Compound  Space group  Case  Method  Remark  Result
La$_6$PSb$_5$  C2/m, monoclinic  Y substitutional on La (site 2 of 2), substitution level 1/18  HISS  -  density of states within about 0.4 eV of the Fermi level 0.084 states/eV per atom
HfZrTaSe6  P3m1  Cl substituting for Se (site 2 of 6), 1 in 24  rVV10  -  density of states within about 0.4 eV of the Fermi level 0.368 states/eV per atom
NiCuZnAl  P4mm, tetragonal  neutral Cu vacancy defect, 32 atoms/cell  HSE06  -  density of states within about 0.4 eV of the Fermi level 0.264 states/eV per atom
BaAg$_2$IrF$_8$  P2/m, monoclinic  neutral interstitial Cu, 36 atoms/cell  vdW-DF-cx  -  density of states within about 0.4 eV of the Fermi level 0.458 states/eV per atom; spin polarisation near the Fermi level -27.52 %; net spin moment of the cell 1.936 μB; largest spin moment on one atom 0.476 μB
L10 VIr  P4/mmm  Nb substituting for Ir, 1 in 16  LDA (VWN)  -  density of states within about 0.4 eV of the Fermi level 0.969 states/eV per atom
AuTlSb  Pna2$_1$, orthorhombic  -  vdW-DF2  -  density of states within about 0.4 eV of the Fermi level 0.386 states/eV per atom
tetragonal rutile vanadium dioxide  -  -  LDA  -  density of states within about 0.4 eV of the Fermi level 0.650 states/eV per atom; spin polarisation near the Fermi level 49.82 %; largest spin moment on one atom 0.924 μB
Y$_3$ScRu$_6$Ni$_2$  R3m, rhombohedral  -  r2SCAN  -  density of states within about 0.4 eV of the Fermi level 0.794 states/eV per atom; energy of mixing from Sc2Ru3Ni and Y2Ru3Ni in the R-3m structure 6.375 meV/atom
TiRh$_3$  P6$_3$/mmc, hexagonal  Fe substitutional on Rh, substitution level 1/18  HSE06  -  density of states within about 0.4 eV of the Fermi level 0.569 states/eV per atom; spin polarisation near the Fermi level -0.41 %; net spin moment of the cell 3.474 μB; largest spin moment on one atom 3.635 μB
Ti$_6$C$_3$S$_2$  C2/m, monoclinic  -  SCAN+rVV10  -  density of states within about 0.4 eV of the Fermi level 0.486 states/eV per atom
Cu$_2$OCl$_2$  Fddd, orthorhombic  S substitutional on Cl, 25% S substitution  r2SCAN  -  density of states within about 0.4 eV of the Fermi level 0.530 states/eV per atom
CoPdNi$_4$  Cm, monoclinic  -  r2SCAN  -  density of states within about 0.4 eV of the Fermi level 1.030 states/eV per atom; spin polarisation near the Fermi level -72.68 %; largest spin moment on one atom 2.038 μB
Ca$_3$Pt$_2$In$_3$  P31m, trigonal  Pd substitutional on Pt, substitution level 1/6  PBEsol  -  density of states within about 0.4 eV of the Fermi level 0.539 states/eV per atom
YSc$_2$AlC  P4/mmm, tetragonal  Lu substitutional on Y, substitution level 1/8  r2SCAN  doubtful: the average over energy may be far from the value at the Fermi level itself, and can even change the other way  density of states within about 0.4 eV of the Fermi level 0.291 states/eV per atom
Fe$_{15}$Co  Pm-3m, cubic  neutral interstitial He, 32 atoms/cell  r2SCAN+rVV10  -  density of states within about 0.4 eV of the Fermi level 0.630 states/eV per atom; spin polarisation near the Fermi level -55.39 %; net spin moment of the cell 82.58 μB; largest spin moment on one atom 2.822 μB
Fe5Al8  I-43m  Tl substituting for Al (12-fold site), 1 in 16  HSE06  -  density of states within about 0.4 eV of the Fermi level 0.289 states/eV per atom; spin polarisation near the Fermi level -3.53 %; net spin moment of the cell 23.68 μB; largest spin moment on one atom 2.955 μB
Sc$_2$VRh$_5$B$_2$  P4/mbm, tetragonal  -  rev-vdW-DF2+SOC  -  density of states within about 0.4 eV of the Fermi level 0.589 states/eV per atom; largest spin moment on one atom 0.954 μB; largest orbital moment on one atom, in size 0.033 μB
Ta$_3$MoAs$_4$P$_4$  Cm, monoclinic  neutral As vacancy defect (site 2 of 4), 36 atoms/cell  r2SCAN  -  density of states within about 0.4 eV of the Fermi level 0.218 states/eV per atom
MgTi$_5$  P-6m2, hexagonal  neutral Ti vacancy defect (site 2 of 3), 24 atoms/cell  HSE06  -  density of states within about 0.4 eV of the Fermi level 0.735 states/eV per atom
Pt$_2$BiTe$_3$  P-3m1, trigonal  -  HISS  -  density of states within about 0.4 eV of the Fermi level 0.289 states/eV per atom
MoPd$_2$Ge$_3$  Pmc2$_1$, orthorhombic  -  r2SCAN  -  density of states within about 0.4 eV of the Fermi level 0.293 states/eV per atom
Hf$_4$RhAu  P4/mmm, tetragonal  neutral antisite Hf on the Rh sublattice, 24 atoms/cell  r2SCAN  -  density of states within about 0.4 eV of the Fermi level 0.793 states/eV per atom
SrCa$_3$Ir$_2$Au$_2$In$_8$  Cm, monoclinic  -  HSE06  -  density of states within about 0.4 eV of the Fermi level 0.374 states/eV per atom; energy of mixing from Sr2IrAuIn4 and Ca2IrAuIn4 in the Amm2 structure -0.597 meV/atom
Al₅NiIrRu₃  P4mm, No. 99  -  PBEsol  -  density of states within about 0.4 eV of the Fermi level 0.503 states/eV per atom